Calculated properties

We ran PBE on HfAu₂ (space group I4/mmm) and found that its V/N is 18.7 Å³/atom.